Crystal, System, Method, Remark, Electron affinity [eV]
GeSb2Te4, "sheet, +1% uniaxial strain along a shortest lattice vector", DFT-r2SCAN, "doubtful: the k-points may have missed a band edge, or a crossing of bands", 4.7
Sn2SSe, "ultrathin sheet, +2.25% biaxial strain in its plane", DFT-PBEsol, -, 3.5